DFT results

When the V_In-Al_Zn complex in monoclinic indium gallium zinc oxide (InGaZnO₄) in P2/m (with its cations ordered, on the In site with 6 O neighbours at a mean 2.19 Å, net spin 2 μB at charge 0 and 1 μB at charge -1) is calculated with DD-r2SCAN + one-dimensional multiphonon theory with HSE06 coupling (remark: one charge is never the lowest (negative U); the same atoms are lower as another defect; the spin is unsure; from an extrapolated curve; other routes probably dominate; such values missed their lab check badly, and real capture can be far faster), the hole capture cross-section σ_p at 300 K via direct multiphonon emission, defect charge q = -1 before capture is 2.2e-16 cm².
We ran r2SCAN on HSE06 geometries on B on Ga's site next to Ga on As's site in zinc-blende GaAs in F-43m (charge -1, spin 1/2, about Cs symmetry, nucleus: Ga with 1 B at 2.12 Å and 3 Ga at 2.43 to 2.54 Å, part of the defect and with the most spin) (remark: the isotropic part lacks core polarization; in a test radical the isotropic part was over 25% off the all-electron value) and found that its A_iso(⁶⁹Ga) is -58.9 MHz and its Ga-69 dipolar hyperfine constant A_dip (A∥ = A_iso + 2A_dip) is 68.2 MHz.
We ran RPBE//r2SCAN+rVV10 on the reaction Zr(NMe2)* + F* + Ga(NMe2)3(g) → Zr(NMe2)2* + GaF(NMe2)2(g) at a top Zr atom (originally bonded to 6 F; already out on the surface, 6.4 Å from its lattice site) on fluorinated m-ZrO₂(-111), F areal density 18.0 × 10¹⁴ cm⁻² (in a rebuilt form of the surface, 1.33 nm² cell) (remark: not checked against measurements; includes a rearrangement of the surface; the surface has many rebuilt forms, and lower ones may exist; the surface is metastable, as it has a lower form) and found that its reaction energy of ligand uptake is 0.46 eV.
We ran ωB97X-D3(BJ) on the product complex of the gas-phase protolysis Pt(CH3)3Cp + CH3OH → Pt(CH3O)(CH3)3 + CpH (singlet) and found that its Pt–C distance (bond broken in the reaction) is 2.47 Å, its Mayer bond index of the Pt-C bond that the reaction cleaves is 0.49, its H–O distance (bond broken in the reaction) is 4.88 Å, its Mayer bond index of the H-O bond that the reaction cleaves is 0.00, its r_Pt–O (bond formed during the reaction) is 2.00 Å and its Pt-O Mayer bond order (bond formed by the reaction) is 0.63.
We ran DFT (r2SCAN) on Cᵢ in orthorhombic titanium silicide (TiSi₂) in Cmcm (most stable site, C next to 3 Si and 2 Ti) and found that its Bader charge on C is -2.51 e and its QTAIM atomic basin volume of C is 12.8 Å3.
We ran DD-r2SCAN on the V_O-Ca_Y complex in cubic Y₂O₃ (in its lowest form at each charge) (remark: not checked against measurements) and found that its (-/0) CTL above the VBM is 5.43 eV, its pressure coefficient of the energy separation from the VBM up to the (0/-1) level is 12 meV/GPa and its rate of change with pressure of E_C − E_T for the (0/-1) level is 17 meV/GPa.
We ran r2SCAN-D4//ωB97X-D3(BJ) on the vapor-phase ligand metathesis of W(CH₃)₃Br₂ with Al(CH₃)₃ giving W(CH₃)₄Br and Al(CH₃)₂Br (remark: not checked against measurements; strong spin-orbit coupling is left out) and found that its ΔH_rxn at 298 K is -8.5 kJ/mol.
When combined attack by H₃PO₄(aq) and H₃O⁺(aq) on the SiON model cluster Si(OSiH₃)₂(NH₂)-NHSiH₃ with rupture of the Si–N bond (3 further explicit waters, etchant at 1 mol/L, its parts already together, associative path) is calculated with ωB97M-V/SMD//B3LYP-D4 (remark: this method missed its lab check), the E_elec(PC) rel. to isolated reactants is -135.9 kJ/mol.